DFT results

At the HSE06 level, TbMo2SbO9 (C2/c) (remark: 4f levels left out) shows a calculated energy gap of 4.23 eV.

According to r2SCAN, CsBC4N4 (I41/a) has a B quadrupolar coupling constant CQ (absolute value) of 0.014 MHz, a highest-frequency B NQR line of 0.007 MHz, an EFG Vzz (C) of -4.85 ×10²¹ V/m², a ηQ(C) of 0.02, an EFG Vzz (N) of -8.78 ×10²¹ V/m² and a ηQ(N) of 0.01.